Simulation summary

We ran hybrid DFT (HSE06) on Sn on In's site near the interface of amorphous Al2O3 on amorphous In3GaZn2O8 (2.4 Å into the amorphous In3GaZn2O8 from interface 1) (remark: one site in one model; shallow levels aren't counted) and found that its thermodynamically stable charge state for all Fermi levels in the gap of amorphous In3GaZn2O8 is 1 e.
When an O vacancy near the interface of amorphous HfO2 on amorphous In3GaZn2O8 (0.1 Å into the amorphous HfO2 from interface 1) is calculated with TASK (remark: one site in one model; shallow levels aren't counted; a lower structure may be missing), the thermodynamically stable charge state for all Fermi levels in the gap of amorphous In3GaZn2O8 is 2 e.